Simulation summary

## monoclinic CuMgF₅ [P2₁/c, No. 14]
HSE06 results
theoretical band gap: 3.72 eV

## orthorhombic Cs₃WH₇ [Fmm2, No. 42]
HSE06 results
theoretical band gap: 2.56 eV